DFT results

1. bare Rh(111), ordered monolayer of the thiol C11H25NS (R-SH → RS* + ½ H2, R = 11-aminoundecyl): optB88-vdW on rev-vdW-DF2 geometries (remark: this kind of calculation missed its lab check) grafting density giving the lowest per-molecule energy (of 4.02, 4.6 and 5.36) 4.02 molecules/nm²
2. intermediate 2 for water attack cleaving the Si–Ge bond of SiF3–Ge(GeH3)3, a cluster model of SiGe, in aqueous solution, 3 further explicit waters, in pure water, associative path; at this point: with the bond broken and a new group on the center: B3LYP-D4/C-PCM Si-Ge bond distance (bond to the leaving group) 4.750 Å, silicon–oxygen distance in the new bond 1.585 Å, ∠(new ligand–central atom–leaving group) 61 degrees
3. In2O3 (Ia-3) with B on 6.25% of the In sites (1.9×10²¹ cm⁻³), periodic array of neutral dopants, site beside 6 O, at the undoped r2SCAN lattice, site symmetry 1, no spin-orbit coupling: DFT (r2SCAN) (remark: not checked against measurements; another form is close in energy, and other methods may prefer it) number of free carriers per dopant atom in the host bands 0.00
4. a-InZnO (In:Zn = 1:3), O atom (of a hydroxyl; neighbours Zn at 1.91 Å (which has 4 O), In at 2.16 Å (5 O), In at 2.17 Å (6 O); H at 1.073 Å; 1.07 Å from the defect) at interstitial H (charge +1; as a hydroxyl; nearest metals Zn at 2.4 Å, Zn at 2.5 Å, In at 2.6 Å, In at 2.7 Å and In at 2.7 Å): DFT (r2SCAN) (remark: such values missed their lab check; a learned potential made the glass) oxygen-17 quadrupolar coupling C_Q 2.22 MHz, asymmetry parameter η of the electric field gradient tensor 0.22